* HF2⁻ attack on a Ge(OH)-OGeOH cluster representing GeO with Ge–O bond rupture in aqueous medium, 3 further explicit waters, etchant at 1 mol/L, associative path: ωB97M-V/SMD//B3LYP-D4 (remark: this method missed its lab check) ΔEel(separated reactants → reactant complex) -30.9 kJ/mol, ΔE_elec of the first intermediate (adduct) vs. separated reactants -84.3 kJ/mol, electronic energy of the hydrogen-transfer transition state (TS2) referenced to the infinitely separated reactants -68.2 kJ/mol, Eel(INT2, adduct) − Eel(separated reactants) -90.9 kJ/mol, electronic energy of the third transition state relative to the separated reactants (2 Ge-O bonds form and Ge-O breaks) -37.6 kJ/mol, Eel(product complex) − Eel(separated reactants) -118.8 kJ/mol
* non-crystalline SiO2 carrying 4.1 OH per nm² of surface, Cl atom (in Cl2Mo; bonded to Mo; Cl-Mo 2.24 Å) of the adsorbed product of the step O-H* + (O)2MoCl3* → (O)3MoCl2* + HCl (earlier: MoCl5 binds at O-H and loses Cl as HCl, then the grafted group loses Cl as HCl to another O-H), coverage 0.69 per nm²: HSE06 ΔSCF on r2SCAN+rVV10 geometries (remark: not checked against measurements; one small patch, and a learned potential made the glass; the surface is metastable, as it has a lower form; the product may have lower forms) Cl 2p3/2 binding energy shift relative to Cl bonded to H in gas-phase HCl -1.89 eV
* HfO2(001) (monoclinic, fluorinated, bridging F: 7.6 nm⁻²), C atom (bonded to H, 2 C and Hf; one of 5 alike) of intact adsorbed HfCp(NMe2)3, coverage 0.95 per nm²: r2SCAN ΔSCF on r2SCAN+rVV10 geometries (remark: not checked against measurements; one of several forms of this termination; the surface is metastable, as it has a lower form) C 1s binding energy shift relative to C bonded to H, 2 C and Hf in gas-phase HfCp(NMe2)3 0.14 eV, initial-state part of the C 1s shift (relative to C bonded to H, 2 C and Hf in gaseous HfCp(NMe2)3) 1.04 eV, C 1s CLS, final-state (screening) term, relative to C bonded to H, 2 C and Hf in gaseous HfCp(NMe2)3 -0.90 eV
* antiferrodistortive SrTiO3, cobalt at the titanium position (Co(Ti)), charge +1, spin 1, about C1 symmetry, nucleus: Sr with 12 O at 2.66 to 2.87 Å, 3.33 Å from the atom with the most spin, mean of 3 alike: DD-PBE0 on HSE06 geometries (remark: a lower, rearranged state exists; some of the distortion may be the host's own) ⁸⁷Sr QCC (eQV_zz/h) 6.14 MHz, net spin within the atom's Voronoi cell 0.002 electrons
* tungstenite (WS2) in P6_3/mmc, interstitial hydrogen (H(i)), net spin 1 μB at charge 0 and 0 μB at charge -1: HISS + one-dimensional multiphonon theory with HSE06 coupling (remark: such values missed their lab check badly, and real capture can be far faster) electron capture cross-section σn at room temperature via direct multiphonon emission, defect charge q = 0 before capture 2.2e-15 cm²
* wurtzite GaN with Ca on 8.33% of the cation sites and Ti on 8.33% of the cation sites, (0001) film at +2% biaxial strain, one quasi-random Ga40Ca4Ti4N48 cell, uniform polarization reversal through the layered hexagonal structure: r2SCAN+rVV10 (remark: this method missed its lab check; real films switch at far lower fields) Ec,int from the path's maximum slope, forward direction 28.7 MV/cm, Ec,int from the path's maximum slope, backward direction 27.4 MV/cm
* Si-I, substitutional carbon next to substitutional indium (C(Si)–In(Si)), charge 0, spin 1/2, about Cs symmetry, nucleus: Si with 3 Si at 2.32 to 2.34 Å and 1 In at 2.61 Å, with the most spin, mean of 2 alike: HSE06 (remark: the cell is far too small for this state) net spin within the atom's Voronoi cell 0.093 electrons, spin-up minus spin-down s occupation in the atom's PAW sphere 0.003 electrons, site-projected net spin of p character (PAW sphere) 0.037 electrons, d-orbital spin population in the atom's PAW sphere 0.002 electrons
* amorphous GaZnO_x (Ga/Zn = 1/5), Zn atom (bonded to 4 O at 1.88 to 2.10 Å) (the lower in coupling of 2 such), defect-free, quenched sample 5: r2SCAN with semicore states (remark: such values missed their lab check; a learned potential made the glass) ⁶⁷Zn quadrupolar coupling constant C_Q -33.6 MHz
* Al2SbAs in P-4m2, Cl on Sb's site, an ordered alloy: DD-RSH-CAM (remark: a further charge may be stable) highest stable charge state 2 e, lowest charge state that is stable 0.00 e
* the gas-phase dissociative ionization e⁻ + As(NEt2)2(OH) → As(NEt2)2⁺ + OH + 2 e⁻: r2SCAN-D4//ωB97X-D3(BJ) (remark: not checked against measurements) thermochemical threshold Eth(0 K) 9.08 eV
* InAl3P4 in P-43m, Ru on Al's site, an ordered alloy: r2SCAN with HSE06 band edges zero-phonon line energy E_ZPL for capture of an electron by the defect with charge +1 1.34 eV, E_rel (e⁻ capture at q = +1) 0.19 eV, average phonon energy for electron capture in charge state +1 36 meV, lower bound to the Huang-Rhys S factor for electron capture at a centre in charge state +1 5.3, classical energy barrier to non-radiative electron capture by the defect in charge state +1 1.67 eV, free-to-bound emission linewidth at room temperature (electron capture in charge state +1) 0.25 eV
* bilayer of a-ZrO2 on top of a-Al2O3, O atom (bonded to 2 Zr at 1.97 to 2.00 Å with an angle of 142°; 5.4 Å from the defect's centre; 5.1 Å into the amorphous ZrO2 from the other interface) at an O vacancy (charge 0; 1.8 Å into the amorphous ZrO2 from the interface) in a stack: HSE06 ΔSCF (remark: atoms' shifts narrowly missed their lab check; one small model of the interface) O 1s BE shift vs. the same atom without the defect -0.06 eV
* gaseous ScCl2(OSiMe3), name: dichloro(trimethylsiloxo)scandium: ωB97X-D3(BJ) centre-to-ligand Sc–Cl distance 2.302 angstrom, distance between the scandium and oxygen atoms 1.831 angstrom, θ_Cl-Sc-Cl 124 °, smallest Cl–Sc–O bond angle 118 °, maximum Cl-Sc-O angle 119 °
* 4H-SiC in P6_3mc, carbon on the silicon site next to gallium at the silicon position (C(Si)–Ga(Si)), 4H polytype, charge 0, spin 1/2, on the hexagonal site of Si and the quasi-cubic site of Si, about Cs symmetry, nucleus: C with 1 C at 1.68 Å and 3 Si at 1.93 Å, 2.59 Å from the atom with the most spin: PBEsol on HSE06 geometries ¹³C isotropic hyperfine parameter a_iso 15.9 MHz, ¹³C anisotropic hyperfine parameter b (A∥ = a + 2b) 4.24 MHz, net spin within the atom's Voronoi cell 0.038 electrons
* a-HfSiO4, reaction Hf-O + HBr → Hf-Br + H-O of one molecule with one Hf-O bond, at one 2.01 Å bond picked for a low transition state, with the attacked Hf bonded to 6 O, and the leaving O to 1 Si and 1 Hf at an angle of 103° to the bond: r2SCAN+rVV10 (remark: this method missed its lab check on reaction energies; a learned potential made the glass; other bonds change too; the search is unsure in glasses with a metal; the molecule falls apart with no barrier; the attacked bond doesn't fully break) ΔG_rxn (25 °C, each gas at 1 bar) -0.20 eV, ΔG_rxn (400 °C, each gas at 1 bar) 0.38 eV, ΔG_rxn (900 °C, each gas at 1 bar) 1.13 eV
* HfZrO4 in Pc, lanthanum at the zirconium position next to an oxygen vacancy (La(Zr)–V(O)), polar orthorhombic phase, Hf and Zr in alternate (001) planes, charge 0, spin 1/2, on the O site with 1 Hf and 2 Zr at a mean 2.11 Å, about C1 symmetry, nucleus: O with 2 Hf at 2.05 to 2.13 Å and 1 Zr at 2.17 Å, 2.13 Å from the atom with the most spin: HSE06 oxygen-17 hyperfine interaction tensor eigenvalue closest to zero -5.66 MHz, ¹⁷O principal hyperfine coupling constant (middle by magnitude) -5.82 MHz, largest-magnitude principal value of the ¹⁷O hyperfine tensor -10.8 MHz, A_iso^core(¹⁷O) 0.87 MHz